With r²SCAN, we obtain for TiCr₂In (space group Fm-3m) a largest atom-resolved magnetic moment of 3.52 μ_B, a μ_0M_s of 0.17 T, a magnitude of the spin polarisation of the Fermi-level density of states of 100 % and a ferromagnetic stabilization energy relative to the lowest competing magnetic order of -197 meV per magnetic atom.

Calculations on PbInTeI (space group Pmm2) with r²SCAN+rVV10 yield a G of 10 GPa and a modulus of elasticity of 26 GPa.